Calculations on a C atom (bonded to 3 H and C; one of 3 alike) of intact adsorbed GaEt3 on NH2- and NH-covered beta-phase Si3N4(0001) (6.0 and 6.0 per nm², respectively) (coverage 0.67 per nm²) with r2SCAN+rVV10 yield a distance from C to its nearest bonded H neighbour of 1.09 Å, a longest C–H bond length of 1.10 Å, a carbon–carbon bond length of 1.53 Å and a vertical distance above the highest heavy atom of the adsorbate-free surface of 2.9 Å.
Calculations on polar Pca2₁ Hf0.5Zr0.5O2 containing La on 6.25% of cation sites together with compensating O-site vacancies on 1.56% of O sites (clamped to the polar phase's (111) plane at -3% biaxial strain, in its own lowest orientation, one quasi-random Hf15Zr15La2O63 cell) with GGA-PBEsol (remark: not checked against measurements) yield a calculated band-gap energy (counting any defect levels) of 3.72 eV.
Calculations on vanadium trialuminide (I4/mmm, tetragonal) (stoichiometric crystal, D022 structure) with PBEsol + transition-state theory with r2SCAN vibrations (remark: the same calculation in r2SCAN missed its lab check on diffusion in compounds; a lower path may exist) yield an activation energy for net-transport (non-tracer) diffusion of Al in the basal plane at 300 °C of 2.49 eV, a log10[D_Al (cm² s⁻¹)] for net mass transport, not tracer diffusion, at 100 °C, ⊥ c of -34.8, a log10[D_Al (cm² s⁻¹)] for net mass transport, not tracer diffusion, at 300 °C, ⊥ c of -23.1 and a log10[D_Al (cm² s⁻¹)] for net mass transport, not tracer diffusion, at 400 °C, ⊥ c of -19.9.
With ωB97M-V//r2SCAN+rVV10, we obtain for AlCl3 on Si(111) terminated by one F atom per surface Si atom (coverage 0.87 per nm², intact) (remark: not checked against measurements; an idealized termination) an E_ads (vs. ½ Al2Cl6) of 0.10 eV.
Calculations on the lithium interstitial (Li_{i}) in h-boron nitride (P63/mmc, hexagonal) with DD-RSH-CAM (remark: a lower state may be missing; a further charge may be stable; this method missed its lab check) yield a q_max (stable charge states) of 1 e and a lowest stable charge state of 0.00 e.
Calculations on the fourth transition state in the aqueous cleavage of the Ge-Si bond of GeH2(OH)-SiH3 (a cluster model of SiGe) by F⁻ (3 further explicit waters, etchant at 1 mol/L, associative path; at this point: H transfer) with ωB97M-V/SMD//B3LYP-D4 yield an IAO atomic charge at the Ge centre of 1.20 e and an IAO charge q(Si) of the leaving atom of -0.06 e.
Calculations on wurtzite AlN doped with Sc (16.7% of all cation sites), with the dopants restricted to alternating c-planes (stress-free, Al40Sc8N48 cell, uniform polarization reversal through the layered hexagonal structure) with HSE06 on r2SCAN+rVV10 geometries yield a calculated band-gap energy (at the transition state) of 3.84 eV.
Calculations on the gas-phase protolysis WCl5 + HN(CH3)2 → W(N(CH3)2)Cl4 + HCl with transition-state theory with Eckart tunneling on ωB97M-V//ωB97X-D3(BJ) (remark: this method missed its lab check on rates; strong spin-orbit coupling is left out) yield a log10 rate constant (cm3 molecule-1 s-1, 100 °C, high-P limit) of -17.1, a log10 rate constant (cm3 molecule-1 s-1, 200 °C, high-P limit) of -16.5, a log10 rate constant (cm3 molecule-1 s-1, 300 °C, high-P limit) of -16.1 and a log10 rate constant (cm3 molecule-1 s-1, 400 °C, high-P limit) of -15.8.